Computed values

Calculations on a nitrogen-for-oxygen substitution (site 2 of 8) in monoclinic NbTa₂SbO₁₀ (space group Cm) (10% N substitution) with GGA-PBEsol (remark: doubtful: two programs disagree under PBEsol) yield a largest atomic spin magnetic moment of 0.514 μ_B.

With WC, we obtain for neutral antisite iridium on the gallium sublattice (site 1 of 2) in tetragonal Ga₂Ir₄ScMg (space group P4/mmm) (simulation box of 32 atoms) an electronic density of states near the Fermi level (within about 0.4 eV) of 0.388 states/eV per atom.